First-principles data

orthorhombic V₂Pd₃Au₃ (Fmmm) was studied in DFT (r2SCAN), where its polycrystalline shear wave velocity equals 1.808 km s⁻¹ and its Debye temperature from elastic constants equals 241.2 K.
UGeS (P4/nmm) was studied in DFT-PBEsol, where its polycrystalline shear wave velocity equals 2.737 km s⁻¹ and its Debye temperature from elastic constants equals 339.6 K.
Within DFT-PBEsol, monoclinic Mg₂Sn₂P₃As (C2) is found to have a polycrystalline shear wave velocity of 2.582 km s⁻¹ and a Debye temperature from elastic constants of 292.3 K.
orthorhombic BaCa₃S₄ (Cmmm) was studied in DFT-PBEsol, where its polycrystalline shear wave velocity equals 3.307 km s⁻¹ and its Debye temperature from elastic constants equals 373.9 K.
Within DFT-PBEsol, monoclinic NaO₂Br (C2/c) (at the lattice parameters of NaO₂Cl) is found to have a polycrystalline shear wave velocity of 1.979 km s⁻¹ and a Debye temperature from elastic constants of 267.4 K.
monoclinic MnFe₃B₄ (C2/c) was studied in MACE-MPA-0 (machine-learned potential), where its polycrystalline shear wave velocity equals 4.992 km s⁻¹ and its Debye temperature from elastic constants equals 826.7 K.
Within DFT-PBEsol, monoclinic CuAg₂VS₃Se (Cm) is found to have a polycrystalline shear wave velocity of 1.858 km s⁻¹ and a Debye temperature from elastic constants of 216.1 K.
Within PET-OMat-S (machine-learned potential), orthorhombic Ti₄Ir₂Si₃Ge (Imma) is found to have a polycrystalline shear wave velocity of 3.495 km s⁻¹ and a Debye temperature from elastic constants of 468.6 K.
Within DFT-PBEsol, tetragonal Mg₃Co₄Ga (P4/mmm) (at the lattice parameters of Mg₃Rh₄Ga) is found to have a polycrystalline shear wave velocity of 2.823 km s⁻¹ and a Debye temperature from elastic constants of 384.1 K.
hexagonal TiPtSi (P6₃mc) was studied in DFT-PBEsol, where its polycrystalline shear wave velocity equals 2.750 km s⁻¹ and its Debye temperature from elastic constants equals 371.4 K.
Lu2Co2O3Se2 (I4/mmm) was studied in DFT-PBEsol (remark: not the ground state), where its polycrystalline shear wave velocity equals 2.013 km s⁻¹ and its Debye temperature from elastic constants equals 275.6 K.
orthorhombic Ag₂CdGeSeTe₃ (Aem2) (ordered Cm structure with 42% unlike-atom pairs) was studied in PET-OMat-S (machine-learned potential), where its polycrystalline shear wave velocity equals 1.545 km s⁻¹ and its Debye temperature from elastic constants equals 163.4 K.
Within PET-OMat-S (machine-learned potential), orthorhombic Ta₄CoNi (Cccm) is found to have a polycrystalline shear wave velocity of 2.195 km s⁻¹ and a Debye temperature from elastic constants of 294.1 K.
Within DFT-PBEsol, rhombohedral IrCo₂NiGa₄ (R-3m) is found to have a polycrystalline shear wave velocity of 2.384 km s⁻¹ and a Debye temperature from elastic constants of 346.5 K.
hexagonal Mg₂Al₂O₅ (P6₃/mmc) was studied in DFT-PBEsol, where its polycrystalline shear wave velocity equals 4.085 km s⁻¹ and its Debye temperature from elastic constants equals 630.3 K.
orthorhombic La₄GeP₂Se (Imma) was studied in PET-OMat-S (machine-learned potential), where its polycrystalline shear wave velocity equals 2.470 km s⁻¹ and its Debye temperature from elastic constants equals 267.7 K.